Within HISS, the point defect Ta_Nb (site 4 of 4) in Nb₁₅Rh [Pm3̄m] (1 in 30) is found to have an average DOS within approximately ±0.4 eV of the Fermi level of 0.958 states/eV per atom.
RhCo3Ag2 [P1] was studied in PBEsol, where its cell volume per atom equals 13 Å³ per atom.
The (110) surface plane of RhV₂W [P4/mmm] (8.6 Å film) was studied in LDA, where its average DOS within approximately ±0.2 eV of the Fermi level equals 1.023 states/eV per atom.
The (001) surface plane of Co₂Ni [I4₁/amd] (20.7 Å film) was studied in PBEsol, where its electron work function equals 4.8 eV.
Within BLYP, the (010) surface plane of Ag₅AlLa₆ [Cmmm] (8.0 Å film) is found to have a theoretical VBM–CBM gap of 0.0 eV.
Within vdW-DF3-opt2, the point defect I_Se (next to 1 Cd, 2 Pb and 3 Sn) in CdPbSe₄Sn₂ [P2/m] (1 in 16) (remark: doubtful: it includes the strain energy of another functional's geometry) is found to have a substitution energy E_sub of 0.4 eV.
Within PET-OMat-S (machine-learned potential), the point defect As_S (next to 4 Cd) in ordered Cd₀.₈Zn₀.₂S [I4̄] (1 in 15) is found to have a substitution energy E_sub of 2.0 eV.
Within PBEsol, La6Sc3PdIr11Sb9 [C222] is found to have an average DOS within approximately ±0.4 eV of the Fermi level of 0.639 states/eV per atom.